Computed values

| Crystal | Space group | System | Functional | Remark | Result |
|---|---|---|---|---|---|
| Co2S25 | P1 | middle dopant–dopant configuration | PBEsol+DMFT | - | maximum dynamically screened moment of a d shell in the paramagnetic state 0.264 Bohr magnetons; max. d-shell μ_inst 1.353 Bohr magnetons |
| Mo2InRbO8 | P-3m1 | S_O center (1-fold site), on 1 of 24 sublattice sites | PBEsol+DMFT | - | maximum dynamically screened moment of a d shell in the paramagnetic state 0.000 Bohr magnetons; max. d-shell μ_inst 1.617 Bohr magnetons |
| Ti6ZrN7 | I4/mmm | - | PBEsol+DMFT | - | maximum dynamically screened moment of a d shell in the paramagnetic state 0.114 Bohr magnetons; max. d-shell μ_inst 1.447 Bohr magnetons |
| ZnTi8Sb2 | C2/m | - | PBEsol+DMFT | - | maximum dynamically screened moment of a d shell in the paramagnetic state 0.330 Bohr magnetons; max. d-shell μ_inst 1.710 Bohr magnetons; QP mass enhancement 1.300 |
| AlIrMnNb | F-43m | (1 1 0) facet, film 8.6 angstroms in thickness | PBEsol+DMFT | - | maximum dynamically screened moment of a d shell in the paramagnetic state 3.201 Bohr magnetons; max. d-shell μ_inst 3.423 Bohr magnetons |
| InPd3 | Pm-3m | - | PBEsol+DMFT | - | maximum dynamically screened moment of a d shell in the paramagnetic state 0.030 Bohr magnetons; max. d-shell μ_inst 0.672 Bohr magnetons |
| Hf4CaS8 | R-3m | Ti_Hf center (site 1 of 2), on 1 of 8 sublattice sites | PBEsol+DMFT | - | maximum dynamically screened moment of a d shell in the paramagnetic state 0.682 Bohr magnetons; max. d-shell μ_inst 1.619 Bohr magnetons |
| AuMn2Zr3 | P4/mmm | (1 1 0) facet, film 4.5 angstroms in thickness | PBEsol+DMFT | - | maximum dynamically screened moment of a d shell in the paramagnetic state 0.288 Bohr magnetons; max. d-shell μ_inst 1.963 Bohr magnetons; QP mass enhancement 1.151 |
| Al5Mo | R-3c | Fe_Al center (next to 9 Al and 3 Mo), 10% Fe substitution | PBEsol+DMFT | - | maximum dynamically screened moment of a d shell in the paramagnetic state 1.168 Bohr magnetons; max. d-shell μ_inst 2.040 Bohr magnetons |
| VZrHfN3 | Imm2 | (0 1 0) facet, film 4.4 angstroms in thickness | PBEsol+DMFT | - | maximum dynamically screened moment of a d shell in the paramagnetic state 2.068 Bohr magnetons; max. d-shell μ_inst 2.505 Bohr magnetons |
| Al5Mn2Y | I4/mmm | V_Mn⁰ center, cell size N_atoms = 32 | PBEsol+DMFT | - | maximum dynamically screened moment of a d shell in the paramagnetic state 2.848 Bohr magnetons; max. d-shell μ_inst 3.166 Bohr magnetons |
| RhVAs | Pnma | - | PBEsol+DMFT | - | maximum dynamically screened moment of a d shell in the paramagnetic state 1.083 Bohr magnetons; max. d-shell μ_inst 2.163 Bohr magnetons; QP mass enhancement 2.408 |
| LiRuBi2O6 | P21/c | - | PBEsol+DMFT | not the ground state | maximum dynamically screened moment of a d shell in the paramagnetic state 2.276 Bohr magnetons; max. d-shell μ_inst 2.600 Bohr magnetons |
| Pd8SbTe2 | C2/m | (100) surface, 7.1 Å film | PBEsol+DMFT | - | maximum dynamically screened moment of a d shell in the paramagnetic state 0.020 Bohr magnetons; max. d-shell μ_inst 0.690 Bohr magnetons; QP mass enhancement 1.045 |
| AgMnSe2 | P-3m1 | neutral Mn-on-Ag antisite, 36-atom cell | PBEsol+DMFT | - | maximum dynamically screened moment of a d shell in the paramagnetic state 4.422 Bohr magnetons; max. d-shell μ_inst 4.473 Bohr magnetons |
| CuCo6Pd | Amm2 | - | PBEsol+DMFT | - | maximum dynamically screened moment of a d shell in the paramagnetic state 1.076 Bohr magnetons; max. d-shell μ_inst 1.691 Bohr magnetons; QP mass enhancement 2.905 |
| Cu2GdO4 | I4_1/a | Gd_Cu⁰ center, cell size N_atoms = 28 | PBEsol+DMFT | - | maximum dynamically screened moment of a d shell in the paramagnetic state 0.465 Bohr magnetons; max. d-shell μ_inst 0.905 Bohr magnetons |
| BaMnNiP2 | I-4m2 | - | PBEsol+DMFT | - | maximum dynamically screened moment of a d shell in the paramagnetic state 0.602 Bohr magnetons; max. d-shell μ_inst 2.084 Bohr magnetons; QP mass enhancement 1.436 |
| Nb2S9 | P-1 | - | PBEsol+DMFT | - | maximum dynamically screened moment of a d shell in the paramagnetic state 0.063 Bohr magnetons; max. d-shell μ_inst 1.625 Bohr magnetons |
| Ga4Mn2Sc | I4/mmm | Hf_Sc center, on 1 of 4 sublattice sites | PBEsol+DMFT | - | maximum dynamically screened moment of a d shell in the paramagnetic state 2.045 Bohr magnetons; max. d-shell μ_inst 2.710 Bohr magnetons |
| MnNa2Br2Cl2 | Pmm2 | - | PBEsol+DMFT | - | maximum dynamically screened moment of a d shell in the paramagnetic state 4.881 Bohr magnetons; max. d-shell μ_inst 4.893 Bohr magnetons |
| Ru2CoAl3 | I4/mmm | Fe substituting for Co, 25% Fe | PBEsol+DMFT | - | maximum dynamically screened moment of a d shell in the paramagnetic state 1.950 Bohr magnetons; max. d-shell μ_inst 2.304 Bohr magnetons |
| RuCaBa2O6 | I4/m | F_O center (site 2 of 2), on 1 of 18 sublattice sites | PBEsol+DMFT | not the ground state | maximum dynamically screened moment of a d shell in the paramagnetic state 1.990 Bohr magnetons; max. d-shell μ_inst 2.409 Bohr magnetons |
| Co2BaP4 | I4/mmm | Fe_Co center, on 1 of 8 sublattice sites | PBEsol+DMFT | - | maximum dynamically screened moment of a d shell in the paramagnetic state 0.373 Bohr magnetons; max. d-shell μ_inst 1.694 Bohr magnetons |
| V6Fe7 | R-3m | - | PBEsol+DMFT | - | maximum dynamically screened moment of a d shell in the paramagnetic state 0.683 Bohr magnetons; max. d-shell μ_inst 2.017 Bohr magnetons; QP mass enhancement 1.720 |
| CoIr3 | I4/mmm | (1 0 0) facet, film 3.7 angstroms in thickness | PBEsol+DMFT | - | maximum dynamically screened moment of a d shell in the paramagnetic state 1.558 Bohr magnetons; max. d-shell μ_inst 1.891 Bohr magnetons; QP mass enhancement 3.346 |
| CsCl-type CoSi | Pm-3m | Mg_Co center, on 1 of 16 sublattice sites | PBEsol+DMFT | - | maximum dynamically screened moment of a d shell in the paramagnetic state 0.264 Bohr magnetons; max. d-shell μ_inst 1.319 Bohr magnetons |
| V2Zn3O8 | Cmce | Ir_Zn center (site 2 of 2), on 1 of 6 sublattice sites | PBEsol+DMFT | - | maximum dynamically screened moment of a d shell in the paramagnetic state 0.536 Bohr magnetons; max. d-shell μ_inst 1.544 Bohr magnetons |
| Ti2ZnAl3 | P63/mmc | - | PBEsol+DMFT | - | maximum dynamically screened moment of a d shell in the paramagnetic state 0.280 Bohr magnetons; max. d-shell μ_inst 1.681 Bohr magnetons; QP mass enhancement 1.260 |
| FeTaB4 | P6/mmm | (11-20) facet, film 6.2 angstroms in thickness | PBEsol+DMFT | - | maximum dynamically screened moment of a d shell in the paramagnetic state 0.878 Bohr magnetons; max. d-shell μ_inst 1.877 Bohr magnetons; QP mass enhancement 1.775 |
| Ni2ScGe3 | I4/mmm | - | PBEsol+DMFT | - | maximum dynamically screened moment of a d shell in the paramagnetic state 0.097 Bohr magnetons; max. d-shell μ_inst 0.992 Bohr magnetons; QP mass enhancement 1.149 |
| Ni2TaTe3 | P2_1/m | - | PBEsol+DMFT | - | maximum dynamically screened moment of a d shell in the paramagnetic state 0.125 Bohr magnetons; max. d-shell μ_inst 0.991 Bohr magnetons; QP mass enhancement 1.277 |